Calculated properties

Calculations on Li1 Rh2 Sb1 (Fm-3m, #225) with r²SCAN+rVV10 yield a volumetric mass density of 9.72 g/cm^3, a decomposition energy (negative if stable) of -102 meV/atom, a cohesive energy per atom of 4.63 eV atom⁻¹ and a DOS at E_F of 0.41 per eV per atom. With r²SCAN+D4, we obtain for Cd1 Ge15 S48 Si16 (P1, #1) a volumetric mass density of 2.84 g/cm^3 and a decomposition energy (negative if stable) of 30 meV/atom. Calculations on La4 Pt1 Te3 (Cmmm, #65) with DFT-r2SCAN yield a volumetric mass density of 7.11 g/cm^3, a decomposition energy (negative if stable) of 27 meV/atom, a cohesive energy per atom of 5.20 eV atom⁻¹ and a DOS at E_F of 0.67 per eV per atom. Calculations on Sc5SbTe5 (C2/m) with r²SCAN+rVV10 yield a volumetric mass density of 5.50 g/cm^3, a decomposition energy (negative if stable) of 25 meV/atom, a cohesive energy per atom of 4.68 eV atom⁻¹ and a DOS at E_F of 0.41 per eV per atom. With r²SCAN+rVV10, we obtain for Cs2NaRhF6 (Fm-3m) a volumetric mass density of 5.19 g/cm^3, a decomposition energy (negative if stable) of -56 meV/atom and a cohesive energy per atom of 4.08 eV atom⁻¹. With DFT (LDA), we obtain for Ca2 Pd2 Si1 (Fdd2, #43) a volumetric mass density of 5.39 g/cm^3, a decomposition energy (negative if stable) of -16 meV/atom and a DOS at E_F of 0.30 per eV per atom. Calculations on FeSi-type chromium monosilicide (spin-unpolarized) with DFT-r2SCAN yield a volumetric mass density of 5.62 g/cm^3, a cohesive energy per atom of 4.20 eV atom⁻¹ and a DOS at E_F of 0.955 per eV per atom. Measurements on CrSi (FeSi type, P213) find a density of 5.44 g/cm³. With DFT (LDA), we obtain for Bi7 Ga1 Ge8 Te20 (P3m1, #156) a volumetric mass density of 7.48 g/cm^3 and a decomposition energy (negative if stable) of 20 meV/atom. Calculations on ScRuAl (P4/nmm) with DFT-r2SCAN yield a volumetric mass density of 5.71 g/cm^3, a decomposition energy (negative if stable) of 60 meV/atom and a cohesive energy per atom of 5.27 eV atom⁻¹. Calculations on O14 Rb3 V5 (P31m, #157) with DFT-r2SCAN yield a volumetric mass density of 3.50 g/cm^3, a decomposition energy (negative if stable) of -15 meV/atom and a cohesive energy per atom of 5.52 eV atom⁻¹. Calculations on Ag2 Ge1 Pb1 Se4 (I222, #23) with r²SCAN+rVV10 yield a volumetric mass density of 6.79 g/cm^3, a decomposition energy (negative if stable) of 21 meV/atom and a cohesive energy per atom of 3.36 eV atom⁻¹. Calculations on L10 MgIn with DFT-r2SCAN yield a volumetric mass density of 5.09 g/cm^3, a decomposition energy (negative if stable) of -10 meV/atom, a cohesive energy per atom of 2.19 eV atom⁻¹ and a DOS at E_F of 0.35 per eV per atom. With DFT-HSE06, we obtain for Mo15 O48 Te1 Y16 (P-1, #2) a volumetric mass density of 6.37 g/cm^3. With DFT-r2SCAN, we obtain for C1 Si1 Ta3 (Cmcm, #63) a volumetric mass density of 13.67 g/cm^3, a decomposition energy (negative if stable) of 12 meV/atom, a cohesive energy per atom of 7.91 eV atom⁻¹ and a DOS at E_F of 0.40 per eV per atom. With DFT-r2SCAN, we obtain for Mg4TeSe3 (R3m) a volumetric mass density of 3.42 g/cm^3, a decomposition energy (negative if stable) of 24 meV/atom and a cohesive energy per atom of 3.43 eV atom⁻¹. With DFT-r2SCAN, we obtain for Au2 Nd1 Sn1 (P63/mmc, #194) a volumetric mass density of 11.75 g/cm^3, a decomposition energy (negative if stable) of 3 meV/atom and a DOS at E_F of 0.45 per eV per atom.